Calculations on the reaction O(surface) + 2 HF(g) → 2 F(surface) + H2O(g) on initially bare α-quartz SiO2(0001), closed by siloxane bridges, after replacing 3.5 O per nm² by 2 F each (1.44 nm² cell) with HSE06//r²SCAN+rVV10 (remark: not checked against measurements; a rebuilt layer, which a real surface needn't reach) yield an interval-averaged reaction energy (coverage from 2.8/nm² to the current coverage) of -1.23 eV.
With ωB97M-V//ωB97X-D3(BJ), we obtain for gaseous CoCp(C2Me2) (name: (2-butyne)(cyclopentadienyl)cobalt) (remark: a ground state's spin is unsure; spin-contaminated) a C 2p character of the orbital vacated on vertical ionization of 70 %, a Co 3d character of the orbital vacated on vertical ionization of 27 % and a root-mean-square (RMS) radius of the orbital from which the electron is removed in vertical ionization of 2.0 Å.
With DFT-r2SCAN, we obtain for a Se atom occupying an O lattice site in tetragonal HfSiO4 (space group #141) a Bader charge on Se for defect charge state q = +6 of 2.05 e, a Bader charge on Se for defect charge state q = +5 of 1.51 e, a Bader charge on Se for defect charge state q = +4 of 0.98 e, a Bader charge on Se for defect charge state q = +1 of -0.68 e, a Bader charge on Se for defect charge state q = 0 of -1.20 e and a Bader charge on Se for defect charge state q = -2 of -1.06 e.
With rev-vdW-DF2, we obtain for H transfer from CH3OH* to hfac* to form Hhfac* and CH3O* on the Ir(211) surface (Hhfac: hexafluoroacetylacetone (enol), hfac: hexafluoroacetylacetonate) (remark: not checked against measurements) an energy change of the surface reaction, each species adsorbed on its own of -0.36 eV.